Calculated properties

According to HSE06, the (112̄0) surface plane of ordered Hg₀.₅Zn₀.₅S (R3m, No. 160) (7.9-Å-thick slab) has a computed E_g (direct) of 2.366 eV.